{"formula": "Y3ZrAs4", "sg": "Cmmm", "case": "Ge substituting for As (next to 4 Y and 2 Zr), 1 in 16", "xc": "r2SCAN+D3(BJ)+SOC", "remark": "doubtful: it includes the strain energy of another functional's geometry", "substitution energy [eV]": 1.32}